DFT results

Crystal  Theory  Remark  top zone-centre optical mode [cm^-1]
CaF2-type Ga$_{2}$Pt  r2SCAN  without LO-TO splitting  168